Computed values

| Compound | Symmetry | System | Method | Result |
|---|---|---|---|---|
| orthorhombic Re$_2$IrB$_6$ | Cmcm | double counting: fixed, kelvin: 600, wavelength: 633 | r2SCAN+DMFT at 600 K with a fixed double counting | energy gap of the paramagnetic phase in the DMFT optical-response calculation 0.0 eV; R(633 nm) from DMFT 45 %; optical absorption coefficient α at λ = 633 nm (DMFT) 46.1 per μm; DMFT optical spectral weight below 0.5 eV relative to band theory 96 %; fraction of incident solar energy absorbed by the flat metal surface in DMFT 51 %; T$_{vis}$ of a 10 nm metal film from DMFT 25 % |
| double perovskite bismuth nickel manganese oxide | P2$_1$/c | u: 7.0, double counting: following, bands: pbesol, kelvin: 600, wavelength: 633 | PBEsol+DMFT at 600 K with U = 7 eV and no U on the anions | energy gap of the paramagnetic phase in the DMFT optical-response calculation 1.6 eV; R(633 nm) from DMFT 31 %; optical absorption coefficient α at λ = 633 nm (DMFT) 4.6 per μm; photon energy at which an insulator's DMFT absorption coefficient reaches 5 μm⁻¹ 2.0 eV; solar-weighted absorptance of the 200-nm-thick insulator film from dynamical mean-field theory 41 % |
| Ni5O4(O2) | R-3m | double counting: following, bands: r2scan, kelvin: 600, wavelength: 633 | r2SCAN+DMFT at 600 K with no U on the anions | energy gap of the paramagnetic phase in the DMFT optical-response calculation 2.1 eV; R(633 nm) from DMFT 13 %; optical absorption coefficient α at λ = 633 nm (DMFT) 0.0 per μm; photon energy at which an insulator's DMFT absorption coefficient reaches 5 μm⁻¹ 3.0 eV; solar-weighted absorptance of the 200-nm-thick insulator film from dynamical mean-field theory 9 % |
| tetragonal CsCo$_2$As$_2$ | I4/mmm | double counting: fixed, bands: pbesol, kelvin: 600, wavelength: 5000 | PBEsol+DMFT at 600 K with no U on the anions and a fixed double counting | energy gap of the paramagnetic phase in the DMFT optical-response calculation 0.0 eV; R(5000 nm) from DMFT 82 %; optical absorption coefficient α at λ = 5000 nm (DMFT) 25.6 per μm; DMFT optical spectral weight below 0.5 eV relative to band theory 94 %; fraction of incident solar energy absorbed by the flat metal surface in DMFT 57 %; T$_{vis}$ of a 10 nm metal film from DMFT 51 % |
| monoclinic Sc$_7$Hf$_2$TaN$_{10}$ | P2/m | double counting: following, bands: r2scan, kelvin: 600, wavelength: 633 | r2SCAN+DMFT at 600 K with no U on the anions | energy gap of the paramagnetic phase in the DMFT optical-response calculation 0.0 eV; R(633 nm) from DMFT 61 %; optical absorption coefficient α at λ = 633 nm (DMFT) 35.4 per μm; DMFT optical spectral weight below 0.5 eV relative to band theory 102 %; fraction of incident solar energy absorbed by the flat metal surface in DMFT 41 %; visible light transmittance of a 10 nm film (DMFT) 85 % |